{"formula": "AgGaV2O6", "sg": "P4/mmm, No. 123", "xc": "PBEsol", "enthalpy of formation [eV/atom]": -1.7}
{"formula": "InSc5N6", "sg": "P-3m1, No. 164", "xc": "LDA", "enthalpy of formation [eV/atom]": -2.0}